Calculated properties

β-Si3N4(0001) with 6.0 OH and 6.0 NH per nm², etch step (*N)2(*NH)Si(OH) + HF(g) → (*N)2(*NH)SiF + H2O(g) (HF replacing OH, with a neighbouring group of the surface as the proton's relay), 1.50 nm² cell; HSE06-D3(BJ)//r2SCAN+rVV10 (remark: not checked against measurements; the surface is metastable, as it has a lower form); adsorption energy before reaction (negative if bound): -0.52 eV; reaction energy (from the separated reactants to the separated products): -0.26 eV; reaction energy (from the separated reactants to the adsorbed products, before desorption): -0.76 eV; desorption energy of the gaseous product: 0.50 eV
the gas-phase reaction MoHCl3 → MoCl2 + HCl; PBE0-D3(BJ) (remark: not checked against measurements; the products need a change of spin); activation enthalpy at 298 K (one step): 249.0 kJ/mol; activation entropy at 298 K and 1 bar (one step): 29 J/(mol K)
dissociative electron attachment to gas-phase CoI3 yielding I⁻ and CoI2; PBE0-D3(BJ)//ωB97X-D3(BJ) (remark: not checked against measurements); thermochemical threshold energy at 0 K: -1.95 eV
monoclinic HfO2(001) slab confined between the (001) faces of two Ti3AlC electrodes, C vacancy (2.0 Å into the electrode from the electrode's outer plane; nearest its centre are Ti at 1.9 Å, Ti at 1.9 Å and Ti at 2.0 Å) in a stack; PBEsol on r2SCAN geometries (remark: atoms' shifts narrowly missed their lab check; one small model of the interface; the stack's own moments are left out); initial-state Al 2p binding-energy shift caused by the defect (one atom 3.4 Å from the defect's centre, the higher in value of 2 sorts there): 0.03 eV; initial-state Al 2p binding-energy shift caused by the defect (one atom 3.5 Å from the defect's centre): -0.06 eV; initial-state Al 2p binding-energy shift caused by the defect (mean over 4 atoms 3.6 Å from the defect's centre): -0.04 eV; initial-state C 1s binding-energy shift caused by the defect (one atom 3.9 Å from the defect's centre): 0.05 eV; initial-state C 1s binding-energy shift caused by the defect (mean over 2 atoms 4.0 Å from the defect's centre): 0.05 eV
the reaction cyclo[C(CHCH3)CHCHCHCHCH]* + O* → cyclo[C(CHCH2)CHCHCHCHCH]* + OH* on Mo(321); RPBE//rev-vdW-DF2 (remark: not checked against measurements); reaction energy (each species adsorbed separately): 0.35 eV
4H-CSi, substitutional Au impurity at the Si site (Au(Si)), hexagonal Si site, spin moment 1 μB in charge state -2 and 0 μB in charge state -3; HISS (remark: such barriers missed their lab check, and real ones can be far lower); classical capture barrier from the configuration-coordinate curves (electron capture at charge -2): 0.15 eV; Marcus capture barrier (electron capture at charge -2): 0.15 eV
CInTi2 MAX phase, r2SCAN lattice parameters and atomic positions; PBEsol + Boltzmann transport with a constant mean free path (remark: the same calculation in r2SCAN missed its lab check; the mean Hall coefficient's sign depends on the scattering that is assumed; so anisotropic that a polycrystal's value can lie far from the mean); ordinary weak-field Hall coefficient at 295 K (negative if electron-like) (field along a): -0.316 ×10⁻¹⁰ m³/C; ordinary weak-field Hall coefficient at 295 K (negative if electron-like) (field along c): 3.66 ×10⁻¹⁰ m³/C; ordinary weak-field Hall coefficient at 295 K (negative if electron-like) (averaged over directions): 1.01 ×10⁻¹⁰ m³/C
an adlayer of atomic F on Al/Ni-terminated NiAl(110), 0.94 nm² cell; optB88-vdW//rev-vdW-DF2 (remark: not checked against measurements; the surface itself rearranges; lies above a mixture of thinner and denser layers in rev-vdW-DF2; may be far too high, as forms that rebuild the surface were set aside); mean formation energy per adsorbate (14.9 per nm², against F2(g)): -3.90 eV